DFT results

When Lu2AlSi2 (Immm) (r2SCAN structure, axes a < b < c) is calculated with r2SCAN with spin–orbit coupling + Boltzmann transport with a constant relaxation time (remark: the same calculation in r2SCAN missed its lab check on Hall coefficients for a constant mean free path; so anisotropic that a polycrystal's value can lie far from the mean), the initial slope dρ_H/dB of the ordinary Hall resistivity for B ∥ a at 295 K (negative if electron-like) is 3.78 ×10⁻¹⁰ m³/C, the weak-field ordinary Hall coefficient at 295 K with the magnetic field along the b axis is 6.53 ×10⁻¹⁰ m³/C, the low-field ordinary Hall coefficient R$_{H}$ at 295 K for B ∥ c is 2.06 ×10⁻¹⁰ m³/C and the direction-averaged ordinary low-field Hall coefficient R$_{H}$ at 295 K (negative for electrons) is 4.12 ×10⁻¹⁰ m³/C.
When tetragonal CoGa$_{3}$ intermetallic (P4$_{2}$/mnm, No. 136) (r²SCAN geometry) is calculated with HSE06 + Boltzmann transport with a constant mean free path (remark: the same calculation in r2SCAN missed its lab check; the mean Hall coefficient's sign depends on the scattering that is assumed), the initial slope dρ_H/dB of the ordinary Hall resistivity for B ∥ a at 295 K (negative if electron-like) is 8.44 ×10⁻¹⁰ m³/C, the low-field ordinary Hall coefficient R$_{H}$ at 295 K for B ∥ c is -8.89 ×10⁻¹⁰ m³/C and the direction-averaged ordinary low-field Hall coefficient R$_{H}$ at 295 K (negative for electrons) is 2.66 ×10⁻¹⁰ m³/C.
We ran PBEsol + Boltzmann transport with a constant relaxation time on orthorhombic lutetium nickel boride (LuNiB$_{4}$) (Pbam, No. 55) (after r2SCAN structural relaxation, unit cell with c < a < b) (remark: the same calculation in r2SCAN missed its lab check on Hall coefficients for a constant mean free path; the mean Hall coefficient's sign depends on the scattering that is assumed; so anisotropic that a polycrystal's value can lie far from the mean) and found that its initial slope dρ_H/dB of the ordinary Hall resistivity for B ∥ a at 295 K (negative if electron-like) is 0.084 ×10⁻¹⁰ m³/C, its weak-field ordinary Hall coefficient at 295 K with the magnetic field along the b axis is -0.503 ×10⁻¹⁰ m³/C, its low-field ordinary Hall coefficient R$_{H}$ at 295 K for B ∥ c is 2.46 ×10⁻¹⁰ m³/C and its direction-averaged ordinary low-field Hall coefficient R$_{H}$ at 295 K (negative for electrons) is 0.682 ×10⁻¹⁰ m³/C.
We ran HSE06 + Boltzmann transport with a constant relaxation time on orthorhombic Mo$_{2}$NiB$_{2}$ (r2SCAN-relaxed structure, a < b < c) (remark: the same calculation in r2SCAN missed its lab check on Hall coefficients for a constant mean free path) and found that its initial slope dρ_H/dB of the ordinary Hall resistivity for B ∥ a at 295 K (negative if electron-like) is 1.78 ×10⁻¹⁰ m³/C, its weak-field ordinary Hall coefficient at 295 K with the magnetic field along the b axis is -5.94 ×10⁻¹⁰ m³/C, its low-field ordinary Hall coefficient R$_{H}$ at 295 K for B ∥ c is 3.38 ×10⁻¹⁰ m³/C and its direction-averaged ordinary low-field Hall coefficient R$_{H}$ at 295 K (negative for electrons) is -0.260 ×10⁻¹⁰ m³/C.
When tetragonal hafnium copper phosphide (Hf$_{4}$CuP) (P4/mcc, No. 124) (r²SCAN geometry) is calculated with PBEsol + Boltzmann transport with a constant relaxation time (remark: the same calculation in r2SCAN missed its lab check on Hall coefficients for a constant mean free path), the initial slope dρ_H/dB of the ordinary Hall resistivity for B ∥ a at 295 K (negative if electron-like) is -0.343 ×10⁻¹⁰ m³/C, the low-field ordinary Hall coefficient R$_{H}$ at 295 K for B ∥ c is 0.800 ×10⁻¹⁰ m³/C and the direction-averaged ordinary low-field Hall coefficient R$_{H}$ at 295 K (negative for electrons) is 0.038 ×10⁻¹⁰ m³/C.
When orthorhombic BaPtIn$_{2}$ intermetallic (Cmcm, No. 63) (structure optimized with r2SCAN, axes chosen so that b > c > a) is calculated with LAK + Boltzmann transport with a constant relaxation time (remark: the same calculation in r2SCAN missed its lab check on Hall coefficients for a constant mean free path; the mean Hall coefficient's sign depends on the scattering that is assumed), the initial slope dρ_H/dB of the ordinary Hall resistivity for B ∥ a at 295 K (negative if electron-like) is -2.25 ×10⁻¹⁰ m³/C, the weak-field ordinary Hall coefficient at 295 K with the magnetic field along the b axis is 5.61 ×10⁻¹⁰ m³/C, the low-field ordinary Hall coefficient R$_{H}$ at 295 K for B ∥ c is 1.49 ×10⁻¹⁰ m³/C and the direction-averaged ordinary low-field Hall coefficient R$_{H}$ at 295 K (negative for electrons) is 1.62 ×10⁻¹⁰ m³/C.
We ran LAK + Boltzmann transport with a constant mean free path on cubic YMgCu$_{4}$ intermetallic (F$\bar{4}$3m, No. 216) (r²SCAN geometry) (remark: the same calculation in r2SCAN missed its lab check) and found that its ordinary Hall coefficient R$_{0}$ in the weak-field limit at 295 K (negative for electron-like carriers) is -0.544 ×10⁻¹⁰ m³/C.
When orthorhombic lanthanum telluride (LaTe$_{3}$) (Cmcm, No. 63) (structure optimized with r2SCAN, axes chosen so that b > c > a) is calculated with r2SCAN + Boltzmann transport with a constant relaxation time (remark: this method missed its lab check on Hall coefficients for a constant mean free path; without dispersion, so weakly bound layers or chains may lie too far apart; may not be converged; so anisotropic that a polycrystal's value can lie far from the mean; numerically unsure, as it hardly conducts in one direction), the initial slope dρ_H/dB of the ordinary Hall resistivity for B ∥ a at 295 K (negative if electron-like) is -9.05 ×10⁻¹⁰ m³/C, the weak-field ordinary Hall coefficient at 295 K with the magnetic field along the b axis is 0.589 ×10⁻¹⁰ m³/C, the low-field ordinary Hall coefficient R$_{H}$ at 295 K for B ∥ c is -8.58 ×10⁻¹⁰ m³/C and the direction-averaged ordinary low-field Hall coefficient R$_{H}$ at 295 K (negative for electrons) is -5.68 ×10⁻¹⁰ m³/C.
We ran r2SCAN with spin–orbit coupling + Boltzmann transport with a constant mean free path on triclinic bismuth palladium oxide (BiPd$_{2}$O$_{4}$) (P$\bar{1}$, No. 2) (r2SCAN-relaxed structure, a < b < c) (remark: the same calculation in r2SCAN missed its lab check; it has a gap, or nearly one, in some functional, so may be no metal; a component's sign depends on the scattering that is assumed; so anisotropic that a polycrystal's value can lie far from the mean) and found that its direction-averaged ordinary low-field Hall coefficient R$_{H}$ at 295 K (negative for electrons) is -24.0 ×10⁻¹⁰ m³/C.
We ran HSE06 + Boltzmann transport with a constant mean free path on monoclinic LiSn intermetallic (P2/m, No. 10) (structure optimized with r2SCAN, axes chosen so that c > a > b) (remark: the same calculation in r2SCAN missed its lab check; so anisotropic that a polycrystal's value can lie far from the mean) and found that its direction-averaged ordinary low-field Hall coefficient R$_{H}$ at 295 K (negative for electrons) is 1.08 ×10⁻¹⁰ m³/C.
When tetragonal platinum zinc arsenide (Pt$_{5}$ZnAs) (P4/mmm, No. 123) (r²SCAN geometry) is calculated with LAK + Boltzmann transport with a constant mean free path (remark: the same calculation in r2SCAN missed its lab check), the initial slope dρ_H/dB of the ordinary Hall resistivity for B ∥ a at 295 K (negative if electron-like) is 5.67 ×10⁻¹⁰ m³/C, the low-field ordinary Hall coefficient R$_{H}$ at 295 K for B ∥ c is 2.54 ×10⁻¹⁰ m³/C and the direction-averaged ordinary low-field Hall coefficient R$_{H}$ at 295 K (negative for electrons) is 4.63 ×10⁻¹⁰ m³/C.
When orthorhombic Lu$_{6}$Ni$_{2}$Ga intermetallic (Immm, No. 71) (r2SCAN-relaxed structure, a < b < c) is calculated with PBEsol + Boltzmann transport with a constant relaxation time (remark: the same calculation in r2SCAN missed its lab check on Hall coefficients for a constant mean free path; a component's sign depends on the scattering that is assumed), the initial slope dρ_H/dB of the ordinary Hall resistivity for B ∥ a at 295 K (negative if electron-like) is -1.97 ×10⁻¹⁰ m³/C, the weak-field ordinary Hall coefficient at 295 K with the magnetic field along the b axis is 14.5 ×10⁻¹⁰ m³/C, the low-field ordinary Hall coefficient R$_{H}$ at 295 K for B ∥ c is 6.52 ×10⁻¹⁰ m³/C and the direction-averaged ordinary low-field Hall coefficient R$_{H}$ at 295 K (negative for electrons) is 6.36 ×10⁻¹⁰ m³/C.
When orthorhombic Ti$_{3}$Rh$_{5}$ intermetallic (Pbam, No. 55) (after r2SCAN structural relaxation, unit cell with c < a < b) is calculated with LAK + Boltzmann transport with a constant mean free path (remark: the same calculation in r2SCAN missed its lab check), the initial slope dρ_H/dB of the ordinary Hall resistivity for B ∥ a at 295 K (negative if electron-like) is 3.97 ×10⁻¹⁰ m³/C, the weak-field ordinary Hall coefficient at 295 K with the magnetic field along the b axis is 1.61 ×10⁻¹⁰ m³/C, the low-field ordinary Hall coefficient R$_{H}$ at 295 K for B ∥ c is 5.69 ×10⁻¹⁰ m³/C and the direction-averaged ordinary low-field Hall coefficient R$_{H}$ at 295 K (negative for electrons) is 3.75 ×10⁻¹⁰ m³/C.
We ran r2SCAN with spin–orbit coupling + Boltzmann transport with a constant mean free path on NiAs-type ScTe (P63/mmc) (r2SCAN structure) (remark: the same calculation in r2SCAN missed its lab check; without dispersion, so weakly bound layers or chains may lie too far apart; so anisotropic that a polycrystal's value can lie far from the mean) and found that its initial slope dρ_H/dB of the ordinary Hall resistivity for B ∥ a at 295 K (negative if electron-like) is -2.53 ×10⁻¹⁰ m³/C, its low-field ordinary Hall coefficient R$_{H}$ at 295 K for B ∥ c is 10.6 ×10⁻¹⁰ m³/C and its direction-averaged ordinary low-field Hall coefficient R$_{H}$ at 295 K (negative for electrons) is 1.83 ×10⁻¹⁰ m³/C.
We ran r2SCAN with spin–orbit coupling + Boltzmann transport with a constant mean free path on L21 LuCu$_{2}$In (r²SCAN geometry) (remark: the same calculation in r2SCAN missed its lab check; the mean Hall coefficient's sign depends on the scattering that is assumed) and found that its ordinary Hall coefficient R$_{0}$ in the weak-field limit at 295 K (negative for electron-like carriers) is 0.782 ×10⁻¹⁰ m³/C.
When orthorhombic Pd$_{2}$In intermetallic (Pnma, No. 62) (structure optimized with r2SCAN, axes chosen so that c > a > b) is calculated with PBEsol + Boltzmann transport with a constant relaxation time (remark: the same calculation in r2SCAN missed its lab check on Hall coefficients for a constant mean free path; the mean Hall coefficient's sign depends on the scattering that is assumed; so anisotropic that a polycrystal's value can lie far from the mean), the initial slope dρ_H/dB of the ordinary Hall resistivity for B ∥ a at 295 K (negative if electron-like) is 0.792 ×10⁻¹⁰ m³/C, the weak-field ordinary Hall coefficient at 295 K with the magnetic field along the b axis is -1.53 ×10⁻¹⁰ m³/C, the low-field ordinary Hall coefficient R$_{H}$ at 295 K for B ∥ c is 1.92 ×10⁻¹⁰ m³/C and the direction-averaged ordinary low-field Hall coefficient R$_{H}$ at 295 K (negative for electrons) is 0.394 ×10⁻¹⁰ m³/C.